Calculated properties

Formula	Symmetry	Functional	Mean distance from Ca to its 16 nearest neighbours [Å]	Mean distance from Sr to its 16 nearest neighbours [Å]
ordered Sr0.75Ca0.25Ag2	Cm	r2SCAN	3.531	3.547